ZnF2(110) with one added ZnF2 unit, reaction Zn* + 2 F* + 2 Si(CH3)3(OCH3)(g) → Zn(OCH3)2(g) + 2 SiF(CH3)3(g) at the added Zn atom (originally bonded to 5 F), 1.65 nm² cell by ωB97M-V//r2SCAN+rVV10 (remark: r2SCAN+rVV10 missed its lab check on which materials etch) -> overall reaction energy per atom removed 2.19 eV
fluorinated m-ZrO2(-111), F areal density 18.0 × 10¹⁴ cm⁻², reaction Zr* + 4 F* + 3 Sn(acac)2(g) → Zr vacancy + ZrF(acac)3(g) + 3 SnF(acac)(g) at a top Zr atom (originally bonded to 6 F; already out on the surface, 6.4 Å from its lattice site), reconstructed surface, 1.33 nm² cell by rev-vdW-DF2//r2SCAN+rVV10 (remark: r2SCAN+rVV10 missed its lab check on which materials etch; the surface has many rebuilt forms, and lower ones may exist; the surface is metastable, as it has a lower form) -> overall reaction energy per atom removed 1.32 eV
LaCl3 bulk (P63/m), etch reaction LaCl3(s) + 2 HCOOH(g) → LaCl(HCOO)2(g) + 2 HCl(g) by rev-vdW-DF2//r2SCAN+rVV10 (remark: only r2SCAN+rVV10 has a lab check's verdict) -> overall reaction energy per atom removed 2.82 eV
fluorinated bixbyite In2O3(111), F areal density 3.4 × 10¹⁴ cm⁻², reaction In* + 3 F* + Htfac(g) → In vacancy + InF2(tfac)(g) + HF(g) (tfac = trifluoroacetylacetonate) at a top In atom (originally bonded to 3 O and 3 F), in-plane supercell area: 1.78 nm2 by rev-vdW-DF2//r2SCAN+rVV10 (remark: r2SCAN+rVV10 missed its lab check on which materials etch) -> overall reaction energy per atom removed 4.86 eV
CuCl(110), reaction Cu* + Cl* + 2 NMe3(g) → Cu vacancy + CuCl(NMe3)2(g) at a top Cu atom (originally bonded to 3 Cl), 1.60 nm² cell by RPBE//r2SCAN+rVV10 (remark: not checked against measurements; the whole slab distorted, so it may not be the real surface) -> overall reaction energy per atom removed 0.24 eV
β-ZrF4 (-111) surface, reaction Zr* + 4 F* + 4 H2(g) → Zr vacancy + ZrH4(g) + 4 HF(g) at a top Zr atom (originally bonded to 6 F), in-plane supercell area: 1.80 nm2 by HSE06-D3(BJ)//r2SCAN+rVV10 (remark: r2SCAN+rVV10 missed its lab check on which materials etch) -> overall reaction energy per atom removed 11.36 eV
alpha-AlF3 (01-12), 6-fold coordinated site, reaction Al* + 3 F* + 3 iPrOH(g) → Al vacancy + Al(OiPr)3(g) + 3 HF(g) at a top Al atom (originally bonded to 6 F), in-plane supercell area: 1.92 nm2 by r2SCAN+rVV10 (remark: this method missed its lab check on which materials etch) -> overall reaction energy per atom removed 7.25 eV
sixfold-coordinated site on ScF3(100), reaction Sc* + 3 F* + 2 HCOOH(g) → Sc vacancy + ScF(HCOO)2(g) + 2 HF(g) at a top Sc atom (originally bonded to 6 F), in-plane supercell area: 1.62 nm2 by ωB97M-V//r2SCAN+rVV10 (remark: r2SCAN+rVV10 missed its lab check on which materials etch; includes a rearrangement of the surface; the vacancy's form may be peculiar to r2SCAN+rVV10) -> overall reaction energy per atom removed 4.12 eV
CoCl2(10-14) with one added CoCl2 unit, reaction Co* + 2 Cl* + 2 NMe3(g) → CoCl2(NMe3)2(g) at the added Co atom (originally bonded to 4 Cl), 1.49 nm² cell by r2SCAN+rVV10 (remark: not checked against measurements) -> overall reaction energy per atom removed -1.35 eV
bulk MgF2 (P42/mnm), etch reaction MgF2(s) + NMe3(g) → MgF2(NMe3)(g) by RPBE//r2SCAN+rVV10 (remark: only r2SCAN+rVV10 has a lab check's verdict) -> overall reaction energy per atom removed 2.05 eV
MgO bulk (Fm-3m), etch reaction MgO(s) + 2 HCl(g) + DME(g) → MgCl2(DME)(g) + H2O(g) (DME = 1,2-dimethoxyethane) by rev-vdW-DF2//r2SCAN+rVV10 (remark: only r2SCAN+rVV10 has a lab check's verdict) -> overall reaction energy per atom removed -0.39 eV
MnCl2(10-14), reaction Mn* + 2 Cl* + 2 Hacnac(g) → Mn vacancy + Mn(acnac)2(g) + 2 HCl(g) (acnac = 4-iminopent-2-en-2-olate) at a top Mn atom (originally bonded to 5 Cl), in-plane supercell area: 1.58 nm2 by HSE06-D3(BJ)//r2SCAN+rVV10 (remark: r2SCAN+rVV10 missed its lab check on which materials etch; a structure isn't fully relaxed; another spin state is close in energy) -> overall reaction energy per atom removed 3.83 eV